Computed values

amorphous Si₀.₈₈Y₀.₁₂O₀.₂₉₂N₁.₀₉₉ | r2SCAN with HSE06's shift (remark: a learned potential made the glass) | calculated Eg (Tauc) 4.52 eV | n at 633 nm 1.993
amorphous 55.9SnO₂·18.6Ga₂O₃·19.9SiO₂·5.6In₂O₃ | r2SCAN with HSE06's shift (remark: a learned potential made the glass) | calculated Eg (Tauc) 2.90 eV | n at 633 nm 1.913
amorphous 26.6Ga₂O₃·36.7SiO₂·36.7ZnO | r2SCAN with HSE06's shift (remark: a learned potential made the glass) | n at 633 nm 1.756
amorphous Ge₇Sb₅₅Se₃₈ | r2SCAN+rVV10 (remark: a learned potential made the glass) | density 5.518 g/cm3 | elastic modulus 24.7 GPa | mean coordination 2.78 | mean bond length 2.718 angstrom | formation energy E_f -0.0492 eV atom⁻¹
amorphous Sb23As19Se34.2Te23.8 | r2SCAN+D3 (remark: a learned potential made the glass) | energy of formation -0.0377 eV atom⁻¹
amorphous 69.9SiO₂·22.7La₂O₃·7.4GeO₂ | r2SCAN+rVV10 (remark: a learned potential made the glass) | density 4.178 g/cm3 | elastic modulus 69.8 GPa | mean cationic coordination number ⟨CN⟩ 5.17 | mean bond length 2.092 angstrom | formation energy E_f -3.22 eV atom⁻¹
amorphous 42.9Ta₂O₅·57.1BaO | DFT-r2SCAN (remark: a learned potential made the glass) | DC dielectric constant 14.0
amorphous Zn54In22Sn19Ga5 oxide | DFT-r2SCAN (remark: a learned potential made the glass) | DC dielectric constant 14.5
amorphous 65.3Al₂O₃·34.7BaO | r2SCAN+rVV10 (remark: a learned potential made the glass) | density 3.641 g/cm3 | elastic modulus 88.0 GPa | mean cationic coordination number ⟨CN⟩ 4.90 | mean bond length 2.120 angstrom | formation energy E_f -3.24 eV atom⁻¹
amorphous Si₅₅N₈H₃₇ (at.%, ρ = 2.264 g/cm³) | DFT-r2SCAN (remark: a learned potential made the glass) | DC dielectric constant 12.1
amorphous Si76Sr24 oxynitride with 55% N | DFT-r2SCAN (remark: a learned potential made the glass) | DC dielectric constant 8.98
amorphous Si90Al10 oxynitride with 51% N | r2SCAN with HSE06's shift (remark: a learned potential made the glass) | calculated Eg (Tauc) 5.18 eV | n at 633 nm 1.791
amorphous 37In₂O₃·39.7ZnO·15.1WO₃·8.2SnO₂ | r2SCAN+rVV10 (remark: a learned potential made the glass) | density 6.635 g/cm3 | elastic modulus 97.1 GPa | mean cationic coordination number ⟨CN⟩ 5.22 | mean bond length 2.079 angstrom | formation energy E_f -1.81 eV atom⁻¹
amorphous Ge25Sn12Te63 | r2SCAN+rVV10 (remark: a learned potential made the glass) | density 5.651 g/cm3 | elastic modulus 24.8 GPa | mean coordination 2.85 | mean bond length 2.788 angstrom | formation energy E_f 0.000536 eV atom⁻¹
amorphous Ge35As26S39 | DFT-r2SCAN (remark: a learned potential made the glass) | DC dielectric constant 14.7
amorphous Ge₃₈Te₃₄.₁Se₂₇.₉ | a learned potential | density 4.880 g/cm3 | atomic density 31.55 atoms/nm³ | mean coordination number ⟨r⟩ 2.804
amorphous Al₀.₈₇Ba₀.₁₃O₀.₇₄₈N₀.₄₅₈ | r2SCAN with HSE06's shift (remark: a learned potential made the glass) | calculated Eg (Tauc) 4.15 eV | n at 633 nm 1.866
amorphous Hf83Al17 oxide | r2SCAN with HSE06's shift (remark: a learned potential made the glass) | calculated Eg (Tauc) 5.51 eV | n at 633 nm 2.049
amorphous 61.5Al₂O₃·22La₂O₃·16.5TiO₂ | DFT-r2SCAN (remark: a learned potential made the glass) | DC dielectric constant 13.1
amorphous Ag₁₈S₈₂ | r2SCAN with HSE06's shift (remark: a learned potential made the glass) | n at 1550 nm 3.296
amorphous As₁₇Sb₅₃Se₃₀ | r2SCAN+rVV10 (remark: a learned potential made the glass) | density 5.614 g/cm3 | elastic modulus 26.4 GPa | mean coordination 2.82 | mean bond length 2.718 angstrom | formation energy E_f -0.0172 eV atom⁻¹
amorphous 67.3Nb₂O₅·19.6Ta₂O₅·13.1TiO₂ | r2SCAN with HSE06's shift (remark: a learned potential made the glass) | calculated Eg (Tauc) 4.13 eV | n at 633 nm 2.191
amorphous Hf57Ti43 oxide | r2SCAN with HSE06's shift (remark: a learned potential made the glass) | calculated Eg (Tauc) 4.13 eV | n at 633 nm 2.223
amorphous La50Hf27Ta23 oxide | DFT-r2SCAN (remark: a learned potential made the glass) | DC dielectric constant 21.4
amorphous Hf83Ti12La5 oxide | r2SCAN with HSE06's shift (remark: a learned potential made the glass) | calculated Eg (Tauc) 4.45 eV | n at 633 nm 2.110
amorphous As₁₄Te₂₄Se₁₈S₄₄ | r2SCAN+rVV10 (remark: a learned potential made the glass) | density 3.923 g/cm3 | elastic modulus 15.5 GPa | mean coordination 2.19 | mean bond length 2.386 angstrom | formation energy E_f 0.0670 eV atom⁻¹
amorphous Sn₁₀Ge₁₀Sb₂₂Se₅₈ | DFT-r2SCAN (remark: a learned potential made the glass) | DC dielectric constant 28.3
amorphous Si41Hf40Zr19 oxynitride with 46% N | DFT-r2SCAN (remark: a learned potential made the glass) | DC dielectric constant 17.3
amorphous 39.9In₂O₃·40.6ZnO·14.5WO₃·5.1Ga₂O₃ | r2SCAN with HSE06's shift (remark: a learned potential made the glass) | calculated Eg (Tauc) 2.70 eV | n at 633 nm 2.088
amorphous 49.3Al₂O₃·50.7ZrO₂ | DFT-r2SCAN (remark: a learned potential made the glass) | DC dielectric constant 13.1
amorphous Ga₆Ge₁₂Sb₂₀Se₆₂ | a learned potential | density 4.731 g/cm3 | atomic density 33.05 atoms/nm³ | mean coordination number ⟨r⟩ 2.714
amorphous 55.1ZnO·32.6SnO₂·6.7Al₂O₃·5.6Ga₂O₃ | r2SCAN+rVV10 (remark: a learned potential made the glass) | density 5.658 g/cm3 | elastic modulus 110 GPa | mean cationic coordination number ⟨CN⟩ 4.77 | mean bond length 1.980 angstrom | formation energy E_f -1.89 eV atom⁻¹